DFT results

K<sub>3</sub>H<sub>2</sub>Cl [P-3m1, no. 164] by SevenNet-0 (machine-learned potential) → bulk modulus K 16 GPa
AuRhNb<sub>6</sub> [Pm-3, no. 200] by PBEsol → bulk modulus K 210 GPa
Rb2Cd2SnTe4 [C2/m] by PBEsol → bulk modulus K 21 GPa
Sr<sub>4</sub>Zn<sub>2</sub>SbAsBi<sub>2</sub> [Cm, no. 8] by PBEsol → bulk modulus K 33 GPa
TaAlO<sub>4</sub> [Cmmm, no. 65] by PBEsol → bulk modulus K 228 GPa
AlCuY<sub>2</sub> [Fm-3m, no. 225] by LDA → bulk modulus K 76 GPa
InCuMg [I4mm, no. 107] by PBEsol → bulk modulus K 68 GPa
CuCsC<sub>2</sub> [P4/mmm, no. 123] by B3LYP+SOC → bulk modulus K 24 GPa